| compound | symmetry | case | theory | remark | result |
|---|---|---|---|---|---|
| gas-phase DEA reaction MoFCl + e⁻ → MoF⁻ + Cl | - | - | PBE0-D3(BJ)//ωB97X-D3(BJ) | not checked against measurements; a ground state's spin is unsure | 0 K thermochemical threshold energy 3.39 eV |
| reaction RuO(cymene)* → RuO* + cymene* on Ru(0001) | - | cymene: p-cymene | optB88-vdW//rev-vdW-DF2 | this method puts whole depositions too far uphill | ΔE of reaction with adsorbates at infinite separation -0.12 eV |
| (0001) face of beta-Si$_3$N$_4$ carrying 6.0 NH$_2$ and 6.0 NH groups per square nanometer | - | etch step (*N)2SnF2 + HCl(g) → (*N)SnClF2 + *NH (HCl breaking the Sn-N back bond; once the site has reacted with 1 HF; Sn in place of the reacting Si atom; the site also has a dative bond to *NH2), 1.50 nm² slab model | r2SCAN+rVV10 | this method missed its lab check on barriers; a higher saddle may lie on the way; a lower adsorbed state, with the proton already passed, may exist; a proton is already shared or passed in the adsorbed state | reaction barrier measured from the adsorbed initial state 2.91 eV |
| amorphous In$_2$O$_3$ (a-In$_2$O$_3$) | - | In atom (bonded to 5 O at 2.07 to 2.24 Å), defect-free quenched configuration #3 | r²SCAN | such values missed their lab check, which had only other elements; a learned potential made the glass | QCC C_Q for In-115 314 MHz; quadrupole asymmetry parameter η 0.23 |
| gas-phase reaction C6H5NH2 + SiCl(OSiH3)3 → HCl + Si(OSiH3)3(NHC6H5) | - | second reactant: a molecular model of a chloride; surface modeled: silica | ωB97M-V//ωB97X-D3(BJ) | not checked against measurements | singlet TS enthalpy at 298 K with respect to the isolated reactants (step 1 of 2) 33.4 kJ mol⁻¹ |
| (2×1)-reconstructed Si(100) surface with each dimer atom capped by a single H | - | etch step (*Si)2(*SiH)Si(OCH3) + HF(g) → (*Si)2SiF(OCH3) + *SiH2 (HF breaking the Si-Si dimer bond), 1.18 nm² slab model | rev-vdW-DF2//r2SCAN+rVV10 | not checked against measurements | pre-reaction adsorption energy (negative = favorable) -0.47 eV; reaction energy ΔE$_r$ (product relative to isolated reactants) -1.36 eV |
| breaking of the In-Sb bond in a cluster model of InSb, InCl$_2$(H$_2$O)-SbH$_2$, on reaction with OH⁻ in the aqueous phase | - | 3 extra explicit H2O, [etchant] = 1 M, hydrolysis pathway | r2SCAN-D4/SMD//B3LYP-D4 | this method missed its lab check; the metal has fewer neighbors than in many solids, so may react far more easily than its film; the metal may hold too few waters; ωB97M-V's barriers on metals are below measured ones | Gibbs free energy barrier at 25 °C (largest rise from the reactants or any preceding minimum) 111.8 kJ mol⁻¹; log₁₀(k$_{TST}$/s⁻¹) per bond (25 °C, [etchant] = 1 M) -6.8 |
| reaction Ni(Me-amd)2(g) + SiH2I2(g) → NiSi(s) + 2 HMe-amd(g) + I2(g) | - | HMe-amd: N,N'-dimethylacetamidine, Me-amd: N,N'-dimethylacetamidinate | optB88-vdW//rev-vdW-DF2 | this method missed its lab check, putting depositions too far uphill | ΔE$_{elec}$ of reaction -0.94 eV; thermodynamic driving force as ΔG of reaction at 200 °C, each gas at 1 bar -1.36 eV; thermodynamic driving force as ΔG of reaction at 300 °C, each gas at 1 bar -1.47 eV; thermodynamic driving force as ΔG of reaction at 400 °C, each gas at 1 bar -1.59 eV |
| zinc-blende gallium(III) arsenide | - | interstitial W atom | DD-RSH-CAM | a lower state may be missing; a charge may not be stable; this method missed its lab check | maximum stable charge state, q$_{max}$ 3 e |
| single Mo-for-Ir substitution in the uppermost atomic plane of Ir(100) | - | - | rev-vdW-DF2 | this method missed its lab check on pure metals; the real surface reconstructs, unlike this one | substitutional formation energy E$_{form}$ (Mo supplied by solid molybdenum, Ir removed to solid iridium) -0.52 eV; energy of segregation from the corresponding site 3.8 Å deep to this site (negative if favorable) 0.45 eV |
| non-crystalline In–Ga–Zn oxide with [In]:[Ga]:[Zn] = 1:3:2 | - | O atom (bonded to 2 Ga and 1 Zn; 2.79 Å from the defect) at interstitial H (charge -1; as H on metal; nearest metals Zn at 1.7 Å, Zn at 2.1 Å, Ga at 2.5 Å, In at 3.2 Å and Zn at 3.4 Å) | r²SCAN | not checked against measurements; a learned potential made the glass; usually not the lowest form at this charge; without the cell's charged background, about 0.2 eV higher per unit of positive charge; with the core hole its sign may differ | initial-state O 1s core-level binding energy shift relative to the O average in the defect-free film -0.30 eV; O 1s binding energy shift without final-state effects, relative to the same atom in the absence of the defect -0.02 eV |
| amorphous Ga-Zn-O with Ga:Zn = 5:1 | - | O atom (neighbours Ga at 1.85 Å (which has 5 O), Ga at 1.89 Å (5 O), Ga at 1.89 Å (5 O); 3.82 Å from the defect) at an O vacancy holding one H (charge -1; as H on metal; the missing O was bonded to 2 Ga and 1 Zn; nearest metals Ga at 1.2 Å, Ga at 1.8 Å, Zn at 2.5 Å, Ga at 3.3 Å and Ga at 3.3 Å) | LAK ΔSCF on r2SCAN geometries | not checked against measurements; a learned potential made the glass; metals trap two of the electrons, and in HSE06 such forms are almost never as stable as charge +1; without the cell's charged background, about 0.2 eV higher per unit of positive charge | O 1s chemical shift in binding energy, referenced to the average of all O sites in the defect-free film -0.23 eV |
| Ti$_3$B$_4$ | Immm, orthorhombic | - | RPBE + Boltzmann transport | the same calculation in r2SCAN missed its lab check | phonon-limited electrical resistivity along a at 673 K 25.6 μΩ cm; b-axis phonon-limited resistivity at 673 K 52.2 μΩ cm; c-axis phonon-limited resistivity at 673 K 56.0 μΩ cm; ρ$_{ph}$,avg at 673 K (average over directions) 39.5 μΩ cm |
| surface ring cyclo[CH(SiH$_3$)CHCHCHCH] on Si-terminated PtSi(011) (in the setting with b < a < c) | - | - | detailed balance with unit sticking on optB88-vdW//rev-vdW-DF2 | the same calculation in rev-vdW-DF2 missed its lab check on binding energies | log10 of the rate constant for desorption in s⁻¹ at 200 °C -2.4; log10 of the rate constant for desorption in s⁻¹ at 300 °C 1.2; log10 of the rate constant for desorption in s⁻¹ at 400 °C 3.7 |
| gas-phase reaction Si5H12 + NH3 → Si(SiH3)3(NH2) + SiH4 | - | - | PBE0-D3(BJ) | not checked against measurements | enthalpy of reaction at 298 K 1.0 kJ mol⁻¹; ΔrS(298 K, 1 bar) 11 J/(mol K) |
| Mo(C$_6$H$_6$)$_2$ on the (111) surface of molybdenum | - | - | detailed balance with unit sticking on optB88-vdW//rev-vdW-DF2 | the same calculation in rev-vdW-DF2 missed its lab check on binding energies | log10 of the rate constant for desorption in s⁻¹ at 200 °C 1.5; log10 of the rate constant for desorption in s⁻¹ at 300 °C 4.1; log10 of the rate constant for desorption in s⁻¹ at 400 °C 5.8 |
| Ni cluster with 6 atoms on Al(111) | - | minimum-energy configuration found, non-reacted with the surface | r2SCAN+rVV10 | this method missed its lab check; a larger cell may hold a lower, longer shape; rests on an intact structure that is metastable against reacting with the surface | binding energy per atom relative to isolated adatoms (positive = bound) 0.53 eV; energy cost of splitting off one atom as an isolated adatom 0.60 eV; energy per atom relative to the bulk metal 0.46 eV; average energy per atom needed to remove all atoms of the cluster from the surface to vacuum as free atoms 4.39 eV; E$_{frag}$ (4 + 2 atoms, fragments adsorbed) 1.04 eV; E$_{frag}$ (3 + 3 atoms, fragments adsorbed) 0.73 eV |
| sublimation of 2 Cu(OAc)(s) to Cu$_2$C$_4$H$_6$O$_4$(g) | - | chain-like P21/m structure with a 4-formula-unit primitive cell | r2SCAN-D4//rev-vdW-DF2 | the same calculation in rev-vdW-DF2 missed its lab check on differences between like compounds; a free molecule has an imaginary mode | vibrationless sublimation energy Δ$_{sub}$E at 0 K 157.9 kJ mol⁻¹; sublimation enthalpy ΔH$_{sub}$ at 298 K 152.1 kJ mol⁻¹ |
| amorphous TiO$_2$ surface with an OH density of 4.1 nm⁻² | - | reaction [C5H13O2Si]* + Ru(tmm)(CO)3 → [C5H13O2Si]Ru(tmm)(CO)2* + CO (Ru(tmm)(CO)3 = tricarbonyl(trimethylenemethane)ruthenium) at a full inhibitor layer of trimethoxy(propyl)silane (bound by Si(nPr)(OMe)3 + H* → SiC5H13O2* + CH4O; 2.0 per nm²), less one molecule per cell,, supercell area 1.46 nm², p$_{gas}$ = 10 Pa | transition-state theory on optB88-vdW//r2SCAN+rVV10 | not checked against measurements; one patch of a glass that a learned potential made; with estimated vibrations | log10[k(250 °C)/s⁻¹] for the adsorbed precursor state reacting -7.6 |
| interstitial Cl in amorphous In-Ga-Zn oxide (In:Ga:Zn = 2:2:1) | - | charge -1, as a chloride ion, with Cl bonded to In at 2.59 Å, In at 2.74 Å | r²SCAN | a learned potential made the glass | highest harmonic vibrational frequency of the defect atoms (host fixed) 221 cm-1; net charge on that Cl (Bader partitioning) -0.69 e |
| non-crystalline In–Ga–Zn oxide with [In]:[Ga]:[Zn] = 1:1:2 | - | O atom (bonded to 2 In and 2 Zn; to 2 In and 1 Zn without the defect; 3.27 Å from the defect) at an O vacancy (charge +2; the missing O was bonded to 1 In, 1 Ga and 2 Zn; nearest metals Zn at 2.4 Å, In at 2.4 Å, Zn at 2.6 Å, Ga at 2.8 Å and Ga at 3.6 Å) | LAK on r2SCAN geometries | such values missed their lab check; a learned potential made the glass; includes a lasting rearrangement of the glass | C_Q(¹⁷O) 3.52 MHz |
| oxygen vacancy in amorphous In–Zn–O (In:Zn = 1:5) | - | site-averaged | HISS | a learned potential made the glass; not checked against measurements; only 5 of 24 sites gave a value; in r2SCAN it would probably ionise first at most sites; a larger cell would probably lower r2SCAN's barrier at most sites | E$_m$,min for one vacancy hop, q = 0 1.43 eV |
| splitting of chemisorbed CF$_3$CCHC(CF$_3$)O into adsorbed CF$_3$CCHC(CF$_2$)O and a fluorine adatom on Al-terminated θ-CuAl$_2$(001) | - | - | rev-vdW-DF2 | this method missed its lab check; the surface itself rearranges | reaction barrier measured from the adsorbed reactant 0.35 eV |
| the reaction AlH(CH3)* → Al(CH3)* + H* on Al-terminated Al3Ta(110) | - | - | RPBE//rev-vdW-DF2 | this method puts whole depositions too far uphill | ΔE of reaction with adsorbates at infinite separation 0.64 eV |